Simulation summary

formula & symmetry & system & method & remark & result \\
\hline
WV3Se4Te4 & P3m1 & - & rVV10 & - & mean density of states in a window of roughly ±0.4 eV centred on E_F 0.429 states/eV per atom; degree of spin polarisation around E_F -16.56 %; largest on-site spin moment 0.891 Bohr magnetons \\
ordered ZrS1.5Te0.5 & #31 & - & DFT (PBE) & doubtful & mean density of states in a window of roughly ±0.4 eV centred on E_F 0.361 states/eV per atom \\
NbSSe & #156 & - & PBE+D3(BJ) & doubtful & mean density of states in a window of roughly ±0.4 eV centred on E_F 0.699 states/eV per atom \\
BeAu4S6 & #166 & - & PBE+rVV10L & - & mean density of states in a window of roughly ±0.4 eV centred on E_F 0.327 states/eV per atom \\
TiRuIr2O8 & #35 & -1.6% uniaxial strain along [010] & DFT (PBE) & - & mean density of states in a window of roughly ±0.4 eV centred on E_F 0.491 states/eV per atom; strain energy 3.483 meV atom⁻¹; tension-positive uniaxial stress -6.239 GPa \\
PtNi3Si4 & Pm & -0.8% biaxial strain in the (001) plane & PW91 & - & mean density of states in a window of roughly ±0.4 eV centred on E_F 0.280 states/eV per atom \\
Mo6TlTe8 & #148 & on the lattice of Mo6TlSe8 & SCAN & - & mean density of states in a window of roughly ±0.4 eV centred on E_F 0.389 states/eV per atom \\
Au2CuSn3 & #167 & - & DFT (LDA) & - & mean density of states in a window of roughly ±0.4 eV centred on E_F 0.350 states/eV per atom \\
HfTaTi2O8 & #115 & - & DFT (PBE) & doubtful & mean density of states in a window of roughly ±0.4 eV centred on E_F 0.332 states/eV per atom; degree of spin polarisation around E_F 76.34 % \\
ordered ReSe0.5Te1.5 & #11 & - & DFT (LDA) & - & mean density of states in a window of roughly ±0.4 eV centred on E_F 0.535 states/eV per atom \\
ZrV5CN5 & #156 & - & DFT (r2SCAN) & - & mean density of states in a window of roughly ±0.4 eV centred on E_F 0.413 states/eV per atom \\
Zr2TaCo2Si3 & #36 & -1.6% biaxial strain in the (001) plane & DFT (r2SCAN) & - & mean density of states in a window of roughly ±0.4 eV centred on E_F 0.599 states/eV per atom \\
Ge5Si6C5 & #8 & at 12 GPa & DFT (r2SCAN) & - & mean density of states in a window of roughly ±0.4 eV centred on E_F 0.181 states/eV per atom \\
In2NAs & P3m1 & -1.5% biaxial strain in the (0001) plane & DFT (PBE) & - & mean density of states in a window of roughly ±0.4 eV centred on E_F 0.167 states/eV per atom; strain energy 3.944 meV atom⁻¹; avg. in-plane stress (+ = tension) -1.781 GPa \\
Sn7Se6Te & #12 & on the lattice of Ge7Se6Te & DFT (r2SCAN) & - & mean density of states in a window of roughly ±0.4 eV centred on E_F 0.141 states/eV per atom \\
V2InO4 & #227 & - & DFT (LDA) & not the ground state & mean density of states in a window of roughly ±0.4 eV centred on E_F 0.864 states/eV per atom; degree of spin polarisation around E_F 60.54 % \\
ZrNbO4 & #18 & - & DFT (PBE) & doubtful: a missing or small moment may come from starting with too little spin, or none & mean density of states in a window of roughly ±0.4 eV centred on E_F 0.478 states/eV per atom \\
TaB2 (tantalum diboride) & #194 & on the lattice of WB2 & DFT (LDA) & - & mean density of states in a window of roughly ±0.4 eV centred on E_F 0.108 states/eV per atom \\
Hf2ZrNbSe8 & #115 & - & DFT (PBEsol) & doubtful & mean density of states in a window of roughly ±0.4 eV centred on E_F 0.362 states/eV per atom \\
Ta2Mo2Se5Te3 & #156 & - & DFT (PBE) & doubtful & mean density of states in a window of roughly ±0.4 eV centred on E_F 0.441 states/eV per atom \\
Co3Ag & #139 & spins alternating (100) planes & DFT (PBE) & - & mean density of states in a window of roughly ±0.4 eV centred on E_F 1.601 states/eV per atom; largest on-site spin moment 1.792 Bohr magnetons; energy relative to the ferromagnetically initialized state 160.7 meV per Co atom \\
WMoZn12 & R-3m & -1.5% biaxial strain in the (0001) plane & PW91 & doubtful & mean density of states in a window of roughly ±0.4 eV centred on E_F 0.371 states/eV per atom; degree of spin polarisation around E_F -15.01 % \\
AlB7N6P2 & #6 & - & PBE+D3(BJ) & - & mean density of states in a window of roughly ±0.4 eV centred on E_F 0.117 states/eV per atom \\
LaIr3 & R-3m & -0.8% biaxial strain in the (0001) plane & optB88-vdW & doubtful: the average over energy may be far from the value at the Fermi level itself, and can even change the other way & mean density of states in a window of roughly ±0.4 eV centred on E_F 0.851 states/eV per atom \\